Computed values

Calculations on Sr4CaAl9 [R-3m] with DFT-r2SCAN yield a ρλ figure of merit along the worst transport axis of 73.6 ×10⁻¹⁶ Ω m².
Calculations on HfSbAs [P4/nmm] with DFT-r2SCAN yield a shortest As–As distance of 2.76 Å, a shortest Hf–As bond length of 2.84 Å and a shortest Hf–Sb bond length of 2.98 Å.
Calculations on Fe2TiO5 (ferric titanate) [P1] with r2SCAN+U yield a formation energy of -2.28 eV/atom. When Fe2TiO5 (pseudobrookite, Cmcm) is measured, the formation enthalpy is -1753.5 kJ/mol (298 K).
With r2SCAN+rVV10, we obtain for NbVS5 [P21/m] a density of states at the Fermi level of 0.27 per eV per atom.
With r2SCAN+rVV10, we obtain for Cs3Y2US6 [C2/m] a cell volume per atom of 29.3 Å3/atom.
Calculations on CaIrGaAl3 [Pmma] with DFT-r2SCAN yield a plasma energy of 3.99 eV, a root-mean-square Fermi velocity of 6.60 ×10⁵ m/s, a ρλ of 21.7 ×10⁻¹⁶ Ω m², a min. plasma freq. of 3.15 eV, a highest plasma frequency ωp in any direction of 4.72 eV and a product of bulk resistivity and mean free path (ρ0λ) along the optimal axis of 16.4 ×10⁻¹⁶ Ω m².
Calculations on CrSeBr (chromium selenide bromide) [Pmmn] with r2SCAN+rVV10 yield a valence band edge splitting ΔEv between spin channels of 0.09 eV and an opposite-spin CBM relative to the overall CBM of 1.43 eV.
Calculations on ScMgZn4 [F-43m] with DFT-r2SCAN yield a lightness (L*) of 86, a redness (a*) of -1, a CIELAB b* of 8 and a CIELAB chroma C* of 8.
Calculations on TaNbSn4 [I4/mcm] with DFT-r2SCAN yield a ⟨q_Bader⟩(Ta) of 0.63 e, a ⟨q_Bader⟩(Nb) of 0.62 e and a ⟨q_Bader⟩(Sn) of -0.31 e.
Calculations on Sr2GdOsO6 [P21/c] with r2SCAN shifted to the HSE06 gap yield a calculated blueshift of the absorption onset from the bandgap of 0.65 eV, an energy at which direct absorption first reaches 10 per micrometre of 2.97 eV, a direct optical absorption coefficient α at λ = 589 nm of 0.00 per μm and an ideal solar cell efficiency for a 0.5 μm thick absorber with direct absorption only of 6.2 %.
Calculations on TiV2O6 [C2/m] with r2SCAN+U yield a B/G of 4.13, a longitudinal acoustic velocity of 6.90 km s⁻¹, a shear sound velocity of 2.95 km s⁻¹, an average sound velocity of 3.34 km s⁻¹, a Debye temperature θD of 428 K and a minimal lattice thermal conductivity (k_min) of 1.3 W/mK.
With DFT-r2SCAN, we obtain for Ca5Bi3O12 [P-62m] a Vzz at the Bi nucleus of 30.2 ×10²¹ V/m², a quadrupole asymmetry parameter for bismuth of 0.88, a Bi NQCC (absolute value) of 308 MHz and a position of the highest-frequency peak in the bismuth NQR spectrum of 48.0 MHz.